Computed values

clean (100) surface of TiN, surface Ti atom (bonded to 5 N, and to F of the adsorbate; 0.1 Å above the adsorbate-free surface's top heavy atom) beside reacted hexafluoroacetylacetone (enol) (split into C5H2F5O2 (on Ti) and F (on Ti)), coverage 0.86 per nm² / r2SCAN+rVV10 (remark: other products may be lower) / length of the shortest titanium–nitrogen bond 2.11 Å / longest Ti–N bond 2.25 Å / surface–adsorbate Ti–F bond length 1.82 Å